Calculations on the reaction Ru(acac)2(CO)2* → Ru(acac)(CO)2* + acac* on Al-terminated RuAl(100) precovered with 14.9 Al per nm² (1.61 nm² cell, acac: acetylacetonate) with harmonic transition-state theory on rev-vdW-DF2 (remark: this method missed its lab check on clean surfaces' barriers; the program warned about an electronic state; an adsorbed state may be short-lived; the layer is metastable; DFT didn't follow the whole path; may be too fast, as any rise to the separated fragments isn't counted) yield a base-10 logarithm of the forward reaction rate constant in s⁻¹ at 200 °C of 8.9, a base-10 logarithm of the forward reaction rate constant in s⁻¹ at 300 °C of 9.6 and a base-10 logarithm of the forward reaction rate constant in s⁻¹ at 400 °C of 10.2.
Calculations on a Ga–Si defect pair (Ga_Al–Si_Al) in α-aluminum(III) oxide (most stable configuration of each charge state) with HSE06 (remark: not checked against measurements) yield a lowest principal value of the defect elastic dipole, q = +1, Fermi energy at the valence-band maximum (expansion positive) of -2.6 eV, an intermediate principal component of the defect elastic dipole in charge state +1, Fermi energy at the valence-band maximum, positive for a defect that expands the host of -1.9 eV and a largest eigenvalue of the defect force-dipole tensor at charge +1, with the Fermi level at the valence band edge (positive when the defect expands the lattice) of 5.6 eV.
With transition-state theory on rev-vdW-DF2//r2SCAN+rVV10, we obtain for the reaction O-H* + O-Zr(OH)3* → (O)2Zr(OH)2* + H2O (condensation; following O-H* + ZrCl4 → O-ZrCl3* + HCl and then O-ZrCl3* + H2O → O-ZrCl2(OH)* + HCl and then O-ZrCl2(OH)* + H2O → O-ZrCl(OH)2* + HCl and then O-ZrCl(OH)2* + H2O → O-Zr(OH)3* + HCl; the grafted Zr is bonded to two O and one OH of the surface) on hydroxylated monoclinic HfO2(-111), with 2.3 terminal OH and 2.3 bridging OH per nm² (1.31 nm² cell) (remark: not checked against measurements; the products lie above the transition state) a log10[k(100 °C)/s⁻¹] of 1.1, a log10[k(200 °C)/s⁻¹] of 3.3, a log10[k(300 °C)/s⁻¹] of 4.7 and a log10[k(400 °C)/s⁻¹] of 5.7.
Calculations on the band of the torsion of OH bonded to Si (one mode per cell) at the reacting site after the step O-SiMe3* + Sn(NMe2)4 → O-Sn(NMe2)3* + SiMe3(NMe2) (earlier: SiMe3(NMe2) binds at O-H and loses NMe2 as HNMe2) on α-cristobalite SiO₂(101) with a single-silanol density of 4.9 nm⁻² (simulation cell of 1.6 nm²) with r2SCAN+rVV10 (remark: not checked against measurements; the product may have lower forms) yield an IR intensity per cell with the field normal to the surface of 42 km/mol.